{"formula": "Zr-for-Ta substitution in amorphous TaB2", "case": "unweighted average over sites", "xc": "RPBE on r2SCAN geometries", "remark": "not checked against measurements; a learned potential made the glass; sites were chosen for an easy hop of the host's atom", "binding energy to a neighbouring Ta vacancy (positive if they attract) [eV]": 0.18, "barrier to hop into a neighbouring Ta vacancy [eV]": 1.70, "activation energy of the vacancy hop relative to Ta's own (barrier difference less binding) [eV]": -0.31}
{"formula": "Be on Ta's site in amorphous Ta75Si25", "case": "mean over sites", "xc": "PBEsol on r2SCAN geometries", "remark": "not checked against measurements; a learned potential made the glass; sites were chosen for an easy hop of the host's atom", "binding energy to a neighbouring Ta vacancy (positive if they attract) [eV]": -0.06, "barrier to hop into a neighbouring Ta vacancy [eV]": 0.52, "activation energy of the vacancy hop relative to Ta's own (barrier difference less binding) [eV]": 0.18}